{"formula": "interstitial O near the interface of amorphous HfO2 on amorphous In3GaZn2O8", "case": "4.3 Å into the amorphous In3GaZn2O8 from interface 2, bonded to 2 In + 2 Zn at charge +2, bonded to 3 In + 1 Zn at charge -2", "xc": "TASK", "remark": "one site in one model; a metastable level in HSE06; the glass itself may hold the carrier; includes a wider rearrangement of the stack; not converged with the cell's size; the same calculation in HSE06 missed its lab check", "Fermi level above the amorphous In₃GaZn₂O₈ VBM at which charge states 0 and -1 have equal formation energy [eV]": 0.64, "Fermi level above the amorphous In₃GaZn₂O₈ VBM at which charge states -1 and -2 have equal formation energy [eV]": 0.11}